Simulation summary

According to HISS, a defect pair of substitutional sulfur and substitutional tin in diamond cubic silicon in Fd-3m, No. 227 (net spin 0 μB at charge +2 and 1 μB at charge +1) (remark: this method missed its lab check) has a charge-state transition level (2+/+) referenced to the VBM of 0.87 eV and a charge-state transition level (2+/+) under the CBM of 0.54 eV.

According to r²SCAN+rVV10 on r²SCAN geometries, Ga interstitial in a-Si4O5N2 (mean over cells' lowest sites) (remark: not checked against measurements; a learned potential made the glass; charge or spin leaves the guest in some cells; inside a band) has a charge-state transition level (3+/2+) referenced to the VBM of -0.19 eV.

According to DD-RSH-CAM, a ruthenium substitutional on silicon in 3C-silicon carbide (remark: less sure for a partly filled d or f shell; a charge may not be stable) has a charge-state transition level (2+/+) referenced to the VBM of 0.15 eV and a charge-state transition level (2+/+) under the CBM of 2.29 eV.

According to G0W0 from r²SCAN + r²SCAN relaxation energies, As on Si's site in β-Si3N4 in P63/m (remark: an unsure finite-size correction; the host's gap may be too narrow; not converged with the cell's size; not checked against measurements) has a charge-state transition level (-/3-) referenced to the VBM of 5.38 eV.

At the dielectric-dependent range-separated hybrid r²SCAN level, the Li adatom defect in free-standing monolayer InSe (remark: a shallow level, mostly set by the cell's size; depends on the cell's size; such values missed their lab check) shows a charge-state transition level (+/0) referenced to the VBM of 2.44 eV, a charge-state transition level (+/0) under the CBM of 0.73 eV and an absolute (+1/0) transition level (vacuum level = 0) of -4.50 eV.

At the HSE06 level, a manganese substitutional on aluminum in wurtzite aluminum nitride (in its lowest form at each charge) (remark: not checked against measurements) shows a charge-state transition level (+/0) referenced to the VBM of 1.32 eV, a shift per unit pressure of the (+1/0) defect level measured from the valence band edge, E_T − E_V of 13 meV/GPa and a pressure coefficient of E_C − ε(+1/0) of 31 meV/GPa.

At the DD-RSH-CAM level, the zinc interstitial in rhombohedral lithium niobate in R3c, No. 161 (remark: a lower state may be missing; the guest may have taken a host atom's site; this method missed its lab check) shows a charge-state transition level (2+/+) referenced to the VBM of 5.25 eV and a charge-state transition level (2+/+) under the CBM of 1.04 eV.

At the dielectric-dependent range-separated hybrid r²SCAN level, an adatom of Sb on free-standing monolayer 1T-HfS2 (remark: such values missed their lab check) shows a charge-state transition level (2+/+) referenced to the VBM of 1.20 eV, a charge-state transition level (2+/+) under the CBM of 1.85 eV, an absolute (+2/+1) transition level (vacuum level = 0) of -6.29 eV, a charge-state transition level (+/0) referenced to the VBM of 2.02 eV, a charge-state transition level (+/0) under the CBM of 1.03 eV and an absolute (+1/0) transition level (vacuum level = 0) of -5.47 eV.

At the r2SCAN level, a vacancy of La in hexagonal La2O3 in P-3m1 (net spin 0 μB at charge -1 and 1 μB at charge -2, in a metastable form at charge -2) (remark: one charge is never the lowest (negative U); this method missed its lab check) shows a charge-state transition level (-/2-) referenced to the VBM of 1.14 eV and a charge-state transition level (-/2-) under the CBM of 3.09 eV.

At the DD-RSH-CAM level, a sodium substitutional on molybdenum in 2H-molybdenum diselenide in P6_3/mmc, No. 194 shows a charge-state transition level (0/-) referenced to the VBM of 0.33 eV, a charge-state transition level (0/-) under the CBM of 1.06 eV, a charge-state transition level (-/2-) referenced to the VBM of 0.88 eV and a charge-state transition level (-/2-) under the CBM of 0.51 eV.

At the G0W0 from r²SCAN + r²SCAN+rVV10 relaxation energies level, a titanium substitutional on boron in h-boron nitride in P6_3/mmc, No. 194 (remark: less sure for a partly filled d or f shell; the host's gap may be too narrow; not converged with the cell's size; not checked against measurements) shows a charge-state transition level (+/0) referenced to the VBM of 3.51 eV.

At the r²SCAN+rVV10+SOC level, Zr substituting for Se in free-standing monolayer 1T-ZrSe2 (remark: a shallow level, mostly set by the cell's size; depends on the cell's size; the same atoms are lower as another defect; such values missed their lab check) shows a charge-state transition level (+/0) referenced to the VBM of 0.56 eV, a charge-state transition level (+/0) under the CBM of 0.13 eV and an absolute (+1/0) transition level (vacuum level = 0) of -5.28 eV.

According to r2SCAN, N on O's site in amorphous In-Zn oxide (In:Zn = 1:5) (at an O site originally bonded to Zn at 1.94 Å, Zn at 1.94 Å, Zn at 2.03 Å, Zn at 2.14 Å) (remark: a learned potential made the glass; not checked against measurements, and a related check on crystals missed; one site in one model; in a larger cell the conduction band may take its electrons) has a charge-state transition level (+/-) referenced to the VBM of 0.43 eV.

According to r²SCAN with HSE06 band edges, Si on O's site in ZnInGaO4 in R3m (on the 3a site with 1 Zn + 3 In neighbours at a mean 2.13 Å) (remark: a lower state may be missing; an unsure finite-size correction; the host's gap may be too narrow; the carriers probably lie mostly on the host's atoms) has a charge-state transition level (6+/4+) referenced to the VBM of 1.02 eV and a charge-state transition level (6+/4+) under the CBM of 2.01 eV.

According to DD-RSH-CAM, a selenium substitutional on oxygen in α-alumina (remark: the host's gap may be too wide) has a charge-state transition level (5+/4+) referenced to the VBM of 2.31 eV and a charge-state transition level (5+/4+) under the CBM of 7.67 eV.

According to HSE06, Mn on Cu's site in Cu2O in Pn-3m (remark: spin-orbit coupling matters here, and is left out; less sure for a partly filled d or f shell; this method missed its lab check) has a charge-state transition level (+/0) referenced to the VBM of 1.35 eV and a charge-state transition level (+/0) under the CBM of 0.68 eV.